Simulation summary

Compound, Case, Method, Remark, Result
reaction Zr(C2H4)I3* → ZrI3* + C2H4* on Al-terminated D0₂₃-ZrAl3(110), -, RPBE//rev-vdW-DF2, no saddle was found on the path, energy of the proposed path's top above the adsorbed reactant 0.46 eV
reaction Al(EtCp)I* → AlI* + (EtCp)* on Al-terminated Ni2Al3(10-11), -, r2SCAN+rVV10//rev-vdW-DF2, "the same calculation in rev-vdW-DF2 missed its lab check; no saddle, as the path falls straight to the products", energy of the proposed path's top above the adsorbed reactant 0.13 eV
"dissociation of adsorbed Mo(CO)3 into adsorbed Mo(CO)2 and CO on the (110) surface of tetragonal MoSi2, Mo/Si-terminated", -, RPBE//rev-vdW-DF2, "no saddle, and the path may rise further", energy of the proposed path's top above the adsorbed reactant 0.45 eV
reaction Ir(C2H4)2(acac)* → Ir(C2H4)(acac)* + C2H4* on Ir(111) precovered with 6.2 CH3 per nm², "1.61 nm² cell, acac: acetylacetonate", RPBE//rev-vdW-DF2, "a lower path may have been missed; no saddle was found on the path; the reactant is unbound in this method, so this means little", energy of the proposed path's top above the adsorbed reactant 4.58 eV
the reaction MoO2Cl2* → MoO2Cl* + Cl* on Mo(321) precovered with 7.2 CH3 per nm², 1.11 nm² cell, RPBE//rev-vdW-DF2, "the layer rearranges into a higher form than its reference, and a lower one may exist; the barrier may be too high, as the path starts above the reactants' lowest state; the search may have missed a lower arrangement of the layer; no saddle was found on the path", energy of the proposed path's top above the adsorbed reactant 0.62 eV
elementary step Ti(cyclo[CCHCHCHCHCH])* → Ti* + cyclo[CCHCHCHCHCH]* over Ti5Si3(0001) with mixed Si/Ti termination, -, rev-vdW-DF2, "this method missed its lab check; the program warned about an electronic state; no saddle, and the path may rise further", energy of the proposed path's top above the adsorbed reactant 1.04 eV
the reaction Al(CH3CH(CH2)CH3)2(hfac)* → Al(CH3CH(CH2)CH3)(hfac)* + CH3CH(CH2)CH3* on Al/Cu-terminated θ-CuAl2(101), hfac: hexafluoroacetylacetonate, RPBE//rev-vdW-DF2, "the surface itself rearranges; the barrier may be far too high, as the top wasn't joined to the reactant; no saddle, as the path falls straight to the products; further bonds break past the saddle; the reactant is unbound in this method, so this means little", energy of the proposed path's top above the adsorbed reactant 0.33 eV
elementary step AlClI2* + * → AlClI* + I* on NiAl(100) with Al termination, -, rev-vdW-DF2, "this method missed its lab check; no saddle, as the path falls straight to the products; the top lies below the separated reactants or products", energy of the proposed path's top above the adsorbed reactant -0.04 eV; energy of the proposed path's top relative to the gas-phase reactant -3.09 eV